SevenNet-0 (machine-learned potential) gives the Ga2Ir2LaSr (11-20) surface (P-3m1) (6.4 Å film) a surface energy per unit area of 0.9 J m-2.